Calculated properties

According to r2SCAN, Na3CrPu2Se6 (C2/m, monoclinic) has an energy above the hull (EAH) of 44 meV/atom, an atomisation energy per atom of 3.89 eV/atom, a ρ of 5.99 g cm⁻³ and a spin-orbit-corrected formation energy per atom of -1.510 eV/atom.